formula; system; functional; remark; solute segregation energy from its most stable site in bulk Ir to the most favourable segregation site (negative for exothermic segregation) [eV]
C at the Σ9 (221)[1-10] symmetric tilt grain boundary in fcc Ir; 1.13 solutes per nm² of boundary; DFT-r2SCAN; this method missed its lab check; -1.74